GGA-PBEsol run on Ba2ZrTiO6 (space group No. 99), external pressure of 6 GPa finished: enthalpy difference with respect to the Pmm2 structure = -10.67 meV per atom